Computed values

- bulk Janus 3R-molybdenum sulfoselenide: r²SCAN m_h* (Fröhlich model) 0.82 m₀, electron Fröhlich mass 0.65 m₀